Computed values

## Na$_2$CeNpCl$_8$ [P$\bar{1}$, No. 2]
r²SCAN+U results
absolute value of the spin moment μ$_S$ at the Ce site (SOC included): 0.98 Bohr magnetons
absolute value of the spin moment μ$_S$ at the Np site (SOC included): 3.55 Bohr magnetons
total spin magnetization with SOC: 4.87 μB per formula unit

## Mn3Te2Se2 [C2/m]
r2SCAN meta-GGA results
absolute value of the spin moment μ$_S$ at the Mn site (SOC included): 4.01 Bohr magnetons